Computed values

Task: estimate the LDA result for Al₄P₂AsSb (R3m) (+3% biaxial strain in the (0001) plane, other dimensions held).
Answer: calculated minimum vertical band gap 0.567 eV

Task: estimate the PBEsol result for Pt₂Ge₂TeS (P2₁).
Answer: calculated minimum vertical band gap 0.749 eV

Task: estimate the HSE06 result for BeTe (F-43m) (+2.25% shear strain between [110] and [001]).
Answer: calculated minimum vertical band gap 4.236 eV
Measurements on unstrained BeTe (F-43m) find a smallest direct gap of 4.1 eV (298 K).

Task: estimate the r²SCAN result for Rb2SnMg2Te4 (C2/m).
Answer: calculated minimum vertical band gap 1.587 eV